HSE06-D3//r²SCAN+rVV10 gives AsH3 adsorbed on bare Ge(100), with buckled dimers (p(2×2)) (coverage 0.78 per nm², intact) (remark: the same calculation in r2SCAN+rVV10 missed its lab check; at best metastable, as a reacted form is lower in r2SCAN+rVV10) an Ead (negative values indicate attraction to the surface) of -0.97 eV.
ωB97M-V/C-PCM//B3LYP-D4 gives the aqueous GeH₂(OH)-TeGeH₃ + H₃PO₄ reaction (Ge–Te cleavage, GeTe cluster model) (3 further explicit waters, etchant at 1 mol/L, direct path with no adduct) (remark: this method missed its lab check; the vibrations don't confirm a saddle) a Gibbs energy of activation Δ‡G at 25 °C referenced to the separated reactants (Ge–O bond making, Ge–Te bond breaking) of 79.8 kJ mol⁻¹.
r²SCAN on r²SCAN+rVV10 geometries gives a surface O atom (bonded to 3 Mo, and to Mo of the adsorbate; 0.1 Å above the adsorbate-free surface's top heavy atom) beside reacted Mo(C6H6)2 (split into C6H6Mo (on Mo and O) and C6H6 (with no bond to the surface)) on Mo(110) with one threefold-site O atom per two top-layer Mo atoms (2×1 periodicity) (coverage 0.89 per nm²) (remark: other products may be lower) a ground-state q_Bader(O) of -1.14 e and an O Bader charge (core-hole state, incl. hole charge) of -0.78 e.
HISS predicts that a Si dangling bond bonded to two Si atoms and one Ge atom near the SiO₂/strained Si₀.₇₅Ge₀.₂₅(110) interface, Si₀.₇₅Ge₀.₂₅ at the in-plane lattice constant of Si (0.8 Å into the Si0.75Ge0.25 from interface 2, total charge 0, reaction: Si• + H2 → Si-H + H) (remark: one path at one site in one model; the released atom ends up bonded, not free; the same calculation in HSE06 missed its lab check) has a forward reaction barrier of 1.17 eV, an ETS − EFS of 0.46 eV and a reaction energy (negative = exothermic) of 0.71 eV.
B3LYP-D4/C-PCM gives the first intermediate in the aqueous cleavage of the Si-N bond of Si(NH2)2(OH)-NHSiH3 (a cluster model of silicon nitride) by F⁻ (3 further explicit waters, etchant at 1 mol/L, associative path; at this point: adduct) a silicon–nitrogen separation along the bond to the leaving group of 1.755 Å, a new Si–F bond length of 1.783 Å and an angle θ between the newly formed bond and the bond to the leaving group (LG) of 88 °.
r²SCAN-D4//ωB97X-D3(BJ) gives the unimolecular gas-phase decomposition of TaCl(NH₂) to TaCl + NH₂ (remark: not checked against measurements; a ground state's spin is unsure) a 0 K bond dissociation energy of 4.79 eV.
ωB97M-V/SMD//B3LYP-D4 gives the second TS along the Si-N cleavage path for the reaction of NH₃ with the silicon nitride model cluster Si(NHSiH₃)₂F-NHSiH₃ (solvent: water) (3 further explicit waters, etchant at 1 mol/L, associative path; at this point: H transfer) a Wiberg index of the scissile Si–N bond to the leaving group of 0.54, an IAO charge on the central Si atom of 1.76 e and an intrinsic atomic orbital (IAO) charge of the departing nitrogen of -1.09 e.
PBEsol on HSE06 geometries predicts that Zn on Si's site next to interstitial C in diamond cubic Si (Fd-3m) (charge -1, spin 1/2, about C2v symmetry, nucleus: Zn with 1 C at 1.94 Å and 2 Si at 2.29 Å, part of the defect, 1.94 Å from the atom with the most spin) (remark: a lower, rearranged state exists; the isotropic part lacks core polarization) has an isotropic hyperfine coupling constant of ⁶⁷Zn of -13.1 MHz and an axial hyperfine parameter b(⁶⁷Zn) (where A∥ = a + 2b) of -2.43 MHz.
HSE06 on r²SCAN geometries predicts that aluminum nitride (P6₃mc) (wurtzite structure, under a constant hydrostatic pressure of 4 GPa, in tension along [0001], other stresses relaxed, stress and strain counted from the hydrostatic state) (remark: not checked against measurements) has an ideal tensile strength estimated at the r2SCAN peak strain of 47.4 GPa.
transition-state theory on HSE06-D3(BJ)//r²SCAN+rVV10 predicts that the reaction O-H* + HfCl4 → O-HfCl3* + HCl on amorphous SiO₂ surface with an OH density of 4.1 nm⁻² (1.45 nm² cell, gas at 10 Pa) (remark: not checked against measurements; one patch of a glass that a learned potential made; the slab has a lower form) has an Ea,des of the gaseous product at 250 °C (Arrhenius) of 0.35 eV and a log10(k_des/s⁻¹) of the gaseous product at 250 °C of 12.2.
HSE06 hybrid DFT gives Cl on As's site in In3AlAs4 (P-43m) (an ordered alloy) a distance between Cl and its nearest neighbor Al in the +2 charge state of 2.40 Å, an off-center displacement of Cl (charge state +2) of 0.19 Å, a distance between Cl and its nearest neighbor Al in the 0 charge state of 2.23 Å and an off-center displacement of Cl (charge state 0) of 1.06 Å.
r²SCAN+rVV10//rev-vdW-DF2 predicts that the bond scission of adsorbed RuH(PF₂)(PF₃) that gives Ru(PF₂)(PF₃)* and H* on ruthenium (0001) (remark: the same calculation in rev-vdW-DF2 missed its lab check) has a reaction barrier measured from the adsorbed reactant of 0.22 eV.
r²SCAN+rVV10 gives Pca2₁ Hf₀.₅Zr₀.₅O₂ with 18.8% Yb on cation sites, compensated by vacancies on 4.69% of O sites (stress-free, one quasi-random Hf13Zr13Yb6O61 cell, single domain, axis 1 the long one and 3 along the polarization as counted from fluorite) (remark: the polar phase is strongly distorted) a clamped-ion piezoelectric stress constant e33 of 0.41 C/m², a relaxed-ion minus clamped-ion piezoelectric constant e33 of -0.88 C/m² and a C33 (clamped-ion) of 426 GPa.
r2SCAN meta-GGA gives interstitial hydrogen in amorphous gallium zinc oxide (Ga:Zn = 5:1) (charge -1, with H bonded to Ga at 1.53 Å, and 2.57 Å from the nearest O) (remark: a learned potential made the glass; this method's wavenumbers just missed their lab check) a highest-frequency H vibrational mode (harmonic) of 2015 cm-1 and a Bader net charge on hydrogen of -0.35 e.
r²SCAN+rVV10//rev-vdW-DF2 gives the bond scission of adsorbed CF₂ that gives CF* and F* on copper (111) (remark: not checked against measurements) a surface reaction energy ΔE, each adsorbate in its own cell of -0.57 eV.
r2SCAN meta-GGA gives the Σ5 (310)[001] symmetric tilt grain boundary in rutile TiO2 (remark: from thin grains and few k-points, so it can be tenths of an eV off; may depend on the cell's size) a topmost occupied level with respect to the bulk VBM of -0.12 eV and an energy of the lowest empty state relative to the bulk conduction-band edge of 0.05 eV.
r2SCAN meta-GGA gives molybdenum diffusion via vacancies in dimolybdenum carbide (Pbcn) (self-diffusion, axes a < c < b, rich limits set by the pure elements or spontaneous vacancies, ignoring other compounds) (remark: this method missed its lab check; diffusion in real samples may be far faster) an Ea for diffusion, equilibrium cv, Mo-rich of 4.98 eV and an Ea for diffusion, equilibrium cv, C-rich of 4.73 eV.
binary-encounter-Bethe (BEB) theory on Hartree-Fock orbitals with an ωB97M-V threshold gives gaseous V(vinyl)Cl3 (name: trichloro(vinyl)vanadium) (remark: not checked against measurements; its ionization threshold is unsure; Hartree-Fock's electronic state may differ from DFT's) a total electron-impact ionization cross section at 10 eV of 0.0839 Å², a total electron-impact ionization cross section at 12 eV of 0.272 Å², a total electron-impact ionization cross section at 15 eV of 1.83 Å², a total electron-impact ionization cross section at 20 eV of 5.64 Å², a total electron-impact ionization cross section at 30 eV of 10.9 Å² and a total electron-impact ionization cross section at 50 eV of 15.3 Å².
LAK on r²SCAN geometries predicts that an O atom (bonded to 1 In, 1 Ga and 1 Zn; 2.37 Å from the defect) at an O vacancy holding two H (charge 0; as two H on metals; the missing O was bonded to 3 In; nearest metals In at 2.1 Å, In at 2.1 Å, In at 2.1 Å, Ga at 3.2 Å and Zn at 3.7 Å) in amorphous In-Ga-Zn-O (In:Ga:Zn = 1:2:1) (remark: such values missed their lab check; a learned potential made the glass) has a nuclear quadrupole coupling constant C_Q of ¹⁷O of 5.13 MHz.
DFT (PBEsol) predicts that h-BN-like GaN with 16.7% Sc substitution on the cation sublattice, layers constrained to be planar (clamped to the wurtzite phase's (0001) plane at +1% biaxial strain, one quasi-random Ga40Sc8N48 cell) (remark: not checked against measurements) has an energy referenced to the wurtzite film of 373.2 meV per formula unit.
RPBE//rev-vdW-DF2 gives the gas-to-solid reaction forming one WSi₂(s) from W(CH₃)₆(g) and 2 SiH₃N(CH₃)₂(g), with 2 CH₃NCH₂(g), 4 H₂(g) and 6 CH₃(g) as by-products (remark: this method missed its lab check, putting depositions too far uphill) a reaction energy (electronic) of 7.88 eV, a Gibbs free energy of reaction at 200 °C and 1 bar partial pressure of each gas of 0.87 eV, a Gibbs free energy of reaction at 300 °C and 1 bar partial pressure of each gas of -0.37 eV and a Gibbs free energy of reaction at 400 °C and 1 bar partial pressure of each gas of -1.61 eV.
DFT (PBEsol) predicts that C at the Cu(111)/3C-SiC(111) coincidence interface with Si-terminated SiC (one solute atom per 0.72 nm², matched at 13:9 surface cells, rotated by 13.9°, SiC strained by -1.4% and -1.4%) (remark: the same calculation in r2SCAN missed its lab check; an idealized interface, with no sites tried inside the SiC; the conductor would break within itself first; includes a transfer of charge that parted faces wouldn't have) has a free-surface minus interface segregation energy per solute atom (Rice-Wang, negative = embrittling), with the solute on the SiC fracture surface of -2.26 eV.
ωB97X-D3(BJ) gives the gas-phase reaction MoOF4 + SiF(OSiH3)3 → Mo(OSi(OSiH3)3)F5 (second reactant: a molecular model of a fluoride; surface modeled: silica) a Hirshfeld partial charge on Mo in the reaction product of 1.11 e and a Hirshfeld charge q(Si) at the product's reaction site of 0.63 e.
rev-vdW-DF2 predicts that PF3 adsorbed on Si-terminated tetragonal MoSi2(112) (remark: this method missed its lab check) has an adsorption energy, with more negative values meaning stronger binding of -0.40 eV and a formation energy taking HF(g), PH₃(g) and H₂(g) as reference states of -1.80 eV.